interstitial H in amorphous InGaZnO4 (cooled at 270 K/ps), mean over 6 sites with 1 In + 1 Ga + 1 Zn around the hydroxyl's O, Fermi level at the conduction band minimum, against ½H2 by DFT-HSE06 (remark: a learned potential made the glass; not checked against measurements) -> formation energy of the defect in the +1 charge state -0.60 eV
clean Si(001)-2×1 with +1.5% in-plane biaxial strain, reaction C (adatom) + Si (top layer) → C (top layer) + Si (adatom) (incorporation of an adatom), 2.44 nm² supercell by rev-vdW-DF2//r²SCAN+rVV10 (remark: not checked against measurements; a bare dimer is flat rather than buckled in some state; on this stretched face a flat dimer may be lower) -> energy of incorporation, negative when favorable -0.57 eV
free-standing monolayer 1H-WSe2 with two Se vacancies, one in each face and as close as they can be, in a periodic sheet of 79 atoms by HSE06-D3(BJ) on r²SCAN+rVV10 geometries -> calculated gap between the filled and empty levels at Γ 1.69 eV
Cu(iPr-amd) adsorbed on Al-terminated θ-CuAl2(001) precovered with 21.9 Cu per nm², 1.83 nm² cell, iPr-amd: N,N'-diisopropylacetamidinate by RPBE//rev-vdW-DF2 (remark: the same calculation in rev-vdW-DF2 missed its lab check on clean surfaces; the surface itself rearranges; the layer rearranges into a lower form than its reference; the layer is metastable) -> chemisorption or physisorption energy (negative if bound) -2.48 eV, change in E$_{ads}$ with respect to the pristine surface (positive = less strongly bound) 0.39 eV
wurtzite Al0.83Sc0.17N with Lu on 2.08% of the cation sites, stress-free, one quasi-random Al39Sc8LuN48 cell by r²SCAN+rVV10 -> mean Al charge state from Bader partitioning, positive for electron loss 2.50 e, mean Lu charge state from Bader partitioning, positive for electron loss 1.91 e, mean Sc charge state from Bader partitioning, positive for electron loss 1.88 e, mean N charge state from Bader partitioning, positive for electron loss -2.38 e
a free-standing (101) film of 8 cation layers cut from polar orthorhombic (Pca21) ZrO2, polar axis c, at +1.5% biaxial strain, with 1 × (OH⁻ added on the positive face and H⁺ added on the negative face) per 38 Å² cell by r²SCAN+rVV10 (remark: not checked against measurements) -> average bond length d$_{avg}$ in cation layer 1 counted from the face on the positive side of the polarization 2.101 Å, average bond length d$_{avg}$ in cation layer 2 counted from the face on the positive side of the polarization 2.133 Å, average bond length d$_{avg}$ in cation layer 3 counted from the face on the positive side of the polarization 2.156 Å, average bond length d$_{avg}$ in cation layer 4 counted from the face on the positive side of the polarization 2.155 Å, average bond length d$_{avg}$ in cation layer 5 counted from the face on the positive side of the polarization 2.157 Å, average bond length d$_{avg}$ in cation layer 6 counted from the face on the positive side of the polarization 2.155 Å
individual W ad-atom on W(110) whose topmost layer has one in four atoms replaced by Pt by DFT-PBEsol (remark: not checked against measurements; the added element's arrangement is assumed) -> ΔE$_{hop}$, easy direction 1.445 eV, activation energy for adatom exchange with a surface atom 1.160 eV
wurtzite GaN with Sc on 33.3% of the cation sites, (0001) film at -3% biaxial strain, one quasi-random Ga32Sc16N48 cell by r²SCAN+rVV10 (remark: this method missed its lab check) -> basal-plane high-frequency permittivity ε$_∞$,11, 3 ∥ c 5.68, high-frequency dielectric constant parallel to the c axis 5.90